Computed values

Calculations on AlGaO₈Sc₂Si [Cm, no. 8] with PBEsol0 (remark: doubtful: it includes the strain energy of another functional's geometry) yield a ΔH_mix relative to Sc₂Ga₂SiO₈ (C2/m) and Sc₂Al₂SiO₈ (C2/m) of 2.758 meV/atom.